First-principles data

Calculations on a perovskite cell of 8 SrTiO3 units with 4 of its strontium atoms replaced by barium (one quasi-random cell, (111) film at -2% biaxial strain, space group Cc) with DFT (PBEsol) (remark: not checked against measurements; for one orientation of the dopants) yield a deformation energy vs. the unstressed lattice of 51.7 meV per formula unit and an average in-plane normal stress (positive in tension) of -7.3 GPa.
With r2SCAN meta-GGA, we obtain for Ti substituting for Mo at the coincidence interface of tetragonal MoSi2(110) with Ti-terminated TiN(111) (on the most loosely packed Mo site, 0.71 nm²/solute, 4:9 matched surface cells, rotated 0.1°, TiN strained by 0.9%/0.6%) (remark: not checked against measurements; an idealized interface, with no sites tried inside the TiN; may not be fully relaxed) a bulk-to-segregation-site energy difference for the solute, substitutional in bulk MoSi2 as reference (negative = exothermic segregation) of -0.24 eV.
Calculations on an H on metal at an O vacancy holding one H (charge +1) in a-InGaZnO4 cooled at a rate of 3 × 10¹² K/s with HSE06 on r2SCAN geometries (remark: such values missed their lab check, which had only other elements; a learned potential made the glass; some sites include a lasting rearrangement of the glass) yield a mean ²H abs(C_Q), 7 sites bonded to 1 In and 1 Zn of 0.053 MHz.
Calculations on a bilayer of GaSe-type GaInS2 (S-In-Ga-S from the bottom) on GaSe midway between AbbA BccB and AbbA CaaC stacking (sites lettered from the bottom, anions in capitals, strained to a common lattice) with optB86b-vdW (remark: not checked against measurements) yield an electrostatic potential of the top vacuum region relative to the bottom one of 247.9 mV.
With B3LYP-D4/C-PCM with 12 explicit outer waters, we obtain for the [Ni(C10H13N2O8)]⁻ anion in water (octahedral, triplet, ligand bound by 2 amine N and 4 carboxyl O, protonated at carboxyl O; ligand, in any protonation state: ethylenediaminetetraacetate) a ⟨r(Ni–O_carboxyl)⟩ of 2.069 angstrom, a mean coordination bond length ⟨Ni–N(amine)⟩ of 2.099 angstrom, a number of hydrogen bonds accepted from the solute by outer-shell water molecules of 1 and a number of hydrogen bonds accepted from outer-sphere water molecules of 10.
With rev-vdW-DF2, we obtain for the reaction Sc(cyclo[C(CH2)CHCHCHCH])(MeCp)2* → Sc(MeCp)2* + cyclo[C(CH2)CHCHCHCH]* on Sc/Si-terminated ScSi(010) (axes c < a < b) a scandium-carbon distance in the activated complex (bond being broken) of 3.78 angstrom, an imaginary frequency of the transition state (magnitude, rigid slab) of 94 cm^-1, a q_Bader(ads) at the TS of -1.61 e and a ZPVE correction to the forward barrier height of -0.14 eV.
With DFT (PBEsol), we obtain for the band of the O-H stretch of weakly hydrogen-bonded OH bonded to Si (the 2nd highest in wavenumber of 3 such; one mode per cell) at the reacting site after the step Hf-O-H* + HfCl4 → Hf-O-HfCl3* + HCl (earlier: HfCl4 binds at O-H and loses Cl as HCl, then H2O replaces the grafted group's Cl with OH, releasing HCl (three times)) on (101)-oriented alpha-cristobalite SiO2 with 4.9 Q3 Si-OH surface sites per nm² (A_cell = 1.6 nm²) (remark: not checked against measurements; the product may have lower forms; rough, from few k-points) an integrated IR absorption intensity per cell, summed over both in-plane polarisations of 480 km/mol.
Calculations on La on Zr's site next to interstitial H in monoclinic ZrO2 [P21/c] (charge -1, spin 1/2, about C1 symmetry, nucleus: Zr with 7 O at 2.14 to 2.23 Å and 1 H at 2.37 Å, with the most spin) with r2SCAN on HSE06 geometries (remark: hardly checked against measurements for such a metal; this charge is never the stable one; the orbital term is left out, and may be large; the isotropic part lacks core polarization; in a test radical the isotropic part was over 25% off the all-electron value) yield a ⁹¹Zr dipolar hyperfine term T (A∥ = a_iso + 2T) of -10.1 MHz.
Calculations on the gas-phase dissociative ionization e⁻ + YPhCl2 → YPhCl + Cl⁺ + 2 e⁻ with PBE0-D3(BJ)//ωB97X-D3(BJ) (remark: not checked against measurements) yield a minimum energy thermochemically required for the reaction at 0 K of 18.26 eV.
Calculations on Si(OEt)4 adsorbed on GaN(0001), with NH2 on three in four of the top Ga atoms and NH3 on the rest (coverage 0.95 per nm², intact) with HSE06-D3//r2SCAN+rVV10 (remark: not checked against measurements; the slab has an unscreened polarization field) yield an adsorption energy (negative if bound) of -0.87 eV.
Calculations on CH3CH2I* → CH2CH2I* + H* on Ru(0001) already carrying 11.8 × 10¹⁴ F adatoms/cm² (lateral cell area: 1.02 nm²) with rev-vdW-DF2 (remark: this method missed its lab check on clean surfaces' barriers; the barrier may be far too high, as the path may not begin at the reactant's lowest pose) yield an activation energy from the adsorbed reactant of 1.82 eV, an E_a of the reverse step, with the products adsorbed apart as the reference of 0.14 eV and a transition-state energy relative to the gas-phase reactant of 0.45 eV.
With r2SCAN on HSE06 geometries, we obtain for the Ti-B pair (Ti_Mg–B_Mg) in rock salt MgO (charge +1, spin 1, about C1 symmetry, nucleus: Ti with 6 O at 2.08 to 2.25 Å, part of the defect and with the most spin) (remark: transition-metal guests' couplings missed their lab check; much of the isotropic part may be the PAW potential's error; the orbital term is left out, and may be large; in a test radical the isotropic part was over 25% off the all-electron value) an isotropic hyperfine parameter a for ⁴⁷Ti of 20.2 MHz.
Calculations on the Sn-Au pair (Sn_Si–Au_Si) in Si-I (charge +1, spin 1, about C3v symmetry, nucleus: Si with 4 Si at 2.34 to 2.36 Å, 3.91 Å from the atom with the most spin, mean of 6 alike) with PBEsol on HSE06 geometries (remark: the ground state is unsure) yield a spin density integrated over the atom's Voronoi cell of 0.037 electrons.
Calculations on an ordered monolayer of the carboxylic acid C7H6O2 (R-COOH → RCOO* + ½ H2, R = phenyl) on clean Ir(111) single-crystal surface (packing density 5.24 molecules/nm², 2 per supercell) with rev-vdW-DF2 (remark: not checked against measurements) yield a substrate work function before coating of 5.79 eV.
With r2SCAN ΔSCF on HSE06 geometries, we obtain for an O atom (bonded to 4 Al at 1.89 to 2.13 Å; 2.6 Å from the defect's centre; 1.9 Å into the amorphous Al2O3 from the interface) at an O vacancy (charge 0; 1.9 Å into the amorphous Al2O3 from the interface) in a stack of non-crystalline Al2O3 layer over a non-crystalline InGa3Zn2O8 underlayer (remark: atoms' shifts narrowly missed their lab check; one small model of the interface) an O 1s chemical shift relative to the same atom in the absence of the defect of 0.65 eV.
Calculations on the vacancy-Y pair (V_O–Y_Al) in alpha-Al2O3 (charge -1, spin 1/2, about C1 symmetry, nucleus: O with 4 Al at 1.84 to 2.07 Å, 3.19 Å from the atom with the most spin) with DD-PBE0 on HSE06 geometries yield a ¹⁷O hyperfine coupling (A_xx + A_yy + A_zz)/3 of -51.9 MHz, a ¹⁷O anisotropic hfi parameter (A∥ − a)/2 of -6.09 MHz, a C_Q(¹⁷O) of 2.51 MHz and a spin density integrated over the atom's Voronoi cell of 0.053 electrons.
With r2SCAN meta-GGA, we obtain for an O vacancy with added H near the interface of SiO2 on the polar faces of 4H-SiC (0.7 Å into the amorphous SiO2 from interface 2, the C face, (000-1), of 4H-SiC against SiO2) (remark: one site in one model; this method missed its lab check) a C–H bond length in charge state 0 of 1.098 angstrom, a harmonic C-H stretch frequency at charge 0 of 3029 cm^-1, a fundamental C-H stretch frequency (anharmonic), charge state 0 of 2912 cm^-1, a harmonic vibrational frequency of the C-D stretch, charge 0 of 2224 cm^-1 and an anharmonic C-deuterium stretching vibrational frequency in the 0 charge state of 2161 cm^-1.
Calculations on an O atom (neighbours Ga at 1.89 Å (which has 3 O), Ga at 1.89 Å (4 O), Zn at 1.95 Å (4 O); 3.06 Å from the defect) at an O vacancy (charge 0; the missing O was bonded to 3 Ga; nearest metals Ga at 1.3 Å, Ga at 1.8 Å, Ga at 2.9 Å, Zn at 3.4 Å and Ga at 3.5 Å) in amorphous Ga-Zn oxide (Ga:Zn = 2:1) (1 eV broadening, energy scale calibrated to ZnO's measured peak) with r2SCAN with a full core hole (remark: such values missed their lab check; a learned potential made the glass; includes a lasting rearrangement of the glass) yield an E_onset (O K-edge, σ = 0.25 Mb) of 532.61 eV, an O K-edge XAS intensity-weighted average energy (IWAE, 528–548 eV) of 538.90 eV, a photon energy of the 1st of 4 absorption maxima at the oxygen K edge of 534.2 eV, an energy of the 2nd of 4 peaks in the O K-edge XANES of 539.1 eV, an O K-edge absorption peak energy (3rd of 4 peaks) of 544.0 eV and an O K-edge XAS peak position (4th of 4 peaks) of 546.4 eV.
With r2SCAN+rVV10, we obtain for a Ti atom (bonded to 4 Cl, and to Co of the surface) of intact adsorbed TiCl4 on uncovered (0001) face of cobalt (coverage 1.19 × 10¹⁴ cm⁻²) a minimum Ti–Cl bond length of 2.37 angstrom, a length of the longest titanium–chlorine bond of 2.51 angstrom, a distance from adsorbate Ti to the bonded surface Co atom of 2.13 angstrom and a vertical distance above the highest heavy atom of the adsorbate-free surface of 1.9 angstrom.
With ωB97M-V with measured sublimation enthalpies and rev-vdW-DF2's formation energy of the solid, we obtain for the reaction Ni(tmeda)Cl2(g) + 5/3 Al(CH3)3(g) → NiAl(s) + 2/3 AlCl3(g) + tmeda(g) + 5/2 C2H4(g) + 5/2 H2(g) (tmeda: tetramethylethylenediamine) (remark: this method missed its lab check) a reaction enthalpy at 298 K of 0.42 eV.
Calculations on a bilayer of GaSe-type GaInTe2 (Te-Ga-In-Te from the bottom) in AbbA CaaC stacking (anion positions in capital letters, lowest atomic plane first) with optB86b-vdW (remark: not checked against measurements; sensitive to the choice of valence shells) yield a relative stacking energy (AbbA BccB set to zero) of 5.53 meV per unit cell and a d_int (distance between the layers' facing atomic planes) of 3.330 angstrom.
Calculations on the etch step (*Ge)(*GeH)2Ge(NH2) + HCl(g) → (*Ge)(*GeH)GeCl(NH2) + *GeH2 (HCl breaking the Ge-Ge chain bond) on Ge(110), with one H on each top Ge atom (1.36 nm² cell) with transition-state theory on HSE06-D3(BJ)//r2SCAN+rVV10 (remark: r2SCAN+rVV10 missed its lab check on barriers; a higher saddle may lie on the way) yield a log10(r/s⁻¹) for barrier crossing per vacant site from the gas at 1 Torr and 25 °C of -21.6, a log10(r/s⁻¹) for barrier crossing per vacant site from the gas at 1 Torr and 250 °C of -11.1 and a log10(r/s⁻¹) for barrier crossing per vacant site from the gas at 1 Torr and 600 °C of -5.5.
With HSE06 on r2SCAN geometries, we obtain for an O atom (bonded to 1 In and 2 Ga at 1.85 to 2.14 Å) in a-InGaZnO (In:Ga:Zn = 2:3:1) (no defects, quench #5) (remark: such values missed their lab check; a learned potential made the glass) a ¹⁷O C_Q of 4.49 MHz.
With TASK, we obtain for a Si vacancy near the interface of nitrided SiO2 on Si(110) (2.7 Å deep on the Si side of interface 1, 4 Si bonds at the site) (remark: one site in one model; one charge is only metastable; the defect moves or rebonds away from this site; includes a wider rearrangement of the stack; its rebonding leaves an atom further out short of a bond; the same calculation in HSE06 missed its lab check) an ε(0/-1) − E_VBM, Si of 1.19 eV.
With LAK ΔSCF on r2SCAN geometries, we obtain for a Hf atom (bonded to 6 O at 2.05 to 2.43 Å and 1 N at 2.09 Å; bonded to the added N; 2.8 Å into the orthorhombic Hf0.5Zr0.5O2 from the electrode's outer plane that the polarization points towards) at N on O's site (1.5 Å outside the electrode's outer plane that the polarization points towards) in a stack of TiN(111)/o-Hf0.5Zr0.5O2/TiN(111) capacitor with 5.6 excess O atoms/nm² (remark: atoms' shifts narrowly missed their lab check; one small model of the interface; the oxide has a head-to-head domain wall; without the defect, a final state screened by an electron from the metal, up to 1 eV under the poorly screened one; a final state screened by an electron from the metal, up to 1 eV under the poorly screened one; the frozen core made Hf's shifts 21% too large in test molecules) a Hf 4f chemical shift relative to the same atom in the absence of the defect of -0.44 eV.
Calculations on an In atom (with a share of the trapped electrons; neighbours O at 2.25, 2.30, 2.31, 2.40 and 2.64 Å; nearest metal Zn at 3.27 Å; 2.5 Å from the defect) at an O vacancy holding one H (charge -1; as H on metal; the missing O was bonded to 1 In, 1 Ga and 1 Zn; nearest metals Zn at 2.2 Å, Ga at 2.2 Å, In at 2.5 Å, Ga at 2.8 Å and Zn at 3.1 Å) in a-InGaZnO (In:Ga:Zn = 1:4:1) with r2SCAN meta-GGA (remark: such values missed their lab check, which had only other elements; a learned potential made the glass; it may ionize in a larger cell; metals trap two of the electrons, and in HSE06 such forms are almost never as stable as charge +1) yield a C_Q(¹¹⁵In) of 165 MHz and an asymmetry η_Q of the quadrupole coupling tensor of 0.33.
With HSE06 on r2SCAN geometries, we obtain for an In atom (bonded to 5 O; 2.88 Å from the defect) at an O vacancy holding one H (charge +1; as H on metal; the missing O was bonded to 3 In and 1 Zn; nearest metals Zn at 1.8 Å, In at 2.2 Å, In at 2.3 Å, In at 2.8 Å and In at 2.9 Å) in non-crystalline In-Zn oxide of metal composition In:Zn = 1:1 (remark: such values missed their lab check, which had only other elements; a learned potential made the glass) a C_Q(¹¹⁵In) of 84 MHz.
Calculations on a B-for-Ge substitution (B_Ge) in α-quartz GeO2 (total spin moment of 1 μB in the 0 charge state and 0 μB in the -1 charge state) with r2SCAN meta-GGA (remark: such values missed their lab check) yield an E_rel (q = 0, from the q = -1 geometry) of 0.62 eV and an E_rel (q = -1, from the q = 0 geometry) of 2.11 eV.
With rev-vdW-DF2//r2SCAN+rVV10, we obtain for the etch step *RuF4 + *F → RuF5(g) (the Ru is an adatom, and takes F from the terrace) on RuAl(110) with 9.0 F per nm² on its terrace (1.00 nm² cell) (remark: not checked against measurements; its electronic state is in doubt; r2SCAN+rVV10's magnetism here may be an artefact; the initial surface has a lower form) a reaction energy to the adsorbed product in its lowest form found of 0.24 eV.
With RPBE, we obtain for an interfacial Ge dangling bond (O₂Ge back-bonds) at the Ge(001)/GeO2 interface, structural model 2 (1.1 Å into the amorphous GeO2 from interface 1, total charge 0, reaction: Ge-H + H′2 → Ge-H′ + HH′) (remark: one path at one site in one model; not checked against measurements) an activation barrier in the forward direction of 2.70 eV, a reverse reaction barrier of 2.12 eV and a reaction energy ΔE_r (E_FS − E_IS) of 0.58 eV.
Calculations on Si–Si bond oxidation by H2O2 in the presence of NH3 in water (SiF3-SiH3 cluster model of Si) (multi-step oxidation pathway, 3 extra explicit waters, 1 mol L⁻¹ pre-associated etchant) with ωB97M-V/SMD//B3LYP-D4 (remark: this method missed its lab check) yield an electronic complexation energy (reactant complex minus separated reactants) of -24.3 kJ mol⁻¹, a ΔE‡_el (separated reactants → TS1, Si-O bond formation) of -24.7 kJ mol⁻¹, an electronic energy ΔE of the first intermediate (an adduct) with the separated reactants as zero of -35.8 kJ mol⁻¹, a ΔE(TS2, H transfer) relative to separated reactants of -19.3 kJ mol⁻¹, an E_elec rel. to isolated reactants (2nd intermediate, adduct) of -90.7 kJ mol⁻¹ and an electronic energy of the third transition state relative to the separated reactants (Si-O forms, Si-Si breaks, O-O breaks and H transfer) of -48.7 kJ/mol.
Calculations on S on O's site next to a vacancy of O in monoclinic HfO2 [P21/c] (on the O site with 3 Hf neighbours at a mean 2.08 Å and the O site with 3 Hf neighbours at a mean 2.08 Å, net spin 0 μB at charge +2 and 1 μB at charge +1, in a metastable form at charge +1) with DD-r2SCAN (remark: it has rearranged away from the named sites; such values missed their lab check) yield a vertical emission energy for radiative electron capture at charge state +2 of 0.74 eV and a vertical photoionization energy for electron emission from charge state +1 of 3.02 eV.